Simulation summary

* W vacancy near the interface of a-HfO$_2$ on single-layer WSe$_2$, 3.2 Å into monolayer WSe$_2$ from interface 1, site bonded to 6 Se: TASK (remark: one site in one model; the carrier is trapped on other atoms nearby; the defect moves or rebonds away from this site; the same calculation in HSE06 missed its lab check) effective correlation energy U_eff at charge state +1 0.52 eV, effective correlation energy U_eff at charge state 0 -1.05 eV, effective correlation energy U_eff at charge state -1 1.05 eV